Calculated properties

Formula; Symmetry; Method; Remark; Enthalpy of formation [eV/atom]
ordered Mg₀.₅Zn₀.₅S₀.₅Se₀.₅; R3m, No. 160; PBEsol; -; -1.0
ordered In₀.₂₅Al₀.₇₅P₀.₇₅Sb₀.₂₅; Pmm2, No. 25; PET-MAD-S 1.6 (machine-learned potential); -; -0.5
ordered Ta₀.₅Nb₂.₅Si₂; P4/m, No. 83; r2SCAN; -; -0.7
Hg₃STeSe; P2₁, No. 4; optPBE-vdW; -; -0.1
ordered MnSe₀.₁₂₅Te₀.₈₇₅; P3m1, No. 156; r2SCAN; not the ground state; -0.6
VSiSb; P4/nmm, No. 129; SCAN; doubtful: it includes the strain energy of another functional's geometry; -0.3
ScCu₂Ga₃; P6/mmm, No. 191; RPA@r²SCAN; -; -0.3
Ag₂CdGeS₂Se₂; Fmm2, No. 42; PBEsol+D3(BJ); doubtful: it includes the strain energy of another functional's geometry; -0.2